1. otherwise hydrogen-covered silicon (110) face, gain peak (mostly the Ge-H stretch of GeH bonded to Ge and two Si) in the infrared difference spectrum (after less before, reacting groups only, field normal to the surface, 20 cm-1 line width) of the step SiH4(g) → SiH3* + H* (at two bonded surface atoms (bare Ge and bare Ge)), supercell cross-section 1.3 nm²: r2SCAN+rVV10 (remark: the product may have lower forms) harmonic frequency 2060 1/cm
2. alpha-quartz SiO2 (space group P3221), C on O's site next to interstitial H, charge -1, C1 symmetry, local vibrational mode: the 2nd highest of 2, a bend or wag of H across its bond to C, in a phonon gap: HSE06 at r2SCAN's lattice (remark: its lab check passed, but had no case like this) harmonic vibrational frequency 937 1/cm